Computed values

Crystal, System, Method, Remark, "Surface excess energy per unit area relative to the parent crystal and gaseous O2 at 0 K, averaged over both sides [J m-2]", E_form from bulk monoclinic P21/c and free molecular O2 at 0 K [meV per cation], "Peroxide formation energy per added O, referenced to the clean slab and O2 (negative = exothermic) [eV]"
a free-standing (101) film of 8 cation layers cut from polar orthorhombic (Pca21) ZrO2, "polar axis c, with 3 × (O added as a peroxide) on each face per 37 Å² cell", r²SCAN on r²SCAN+rVV10 geometries, not checked against measurements; includes the effect of the field from its faces' net charge, 2.229, 694.9, 0.253